Computed values

Calculations on Sn2Ge3C5Si2 [P1] with r²SCAN (remark: doubtful: the cell and its end members may not have kept one structure) yield an energy of mixing from SnGe4Si and SnC4Si in the Cm structure of 104.6 meV/atom.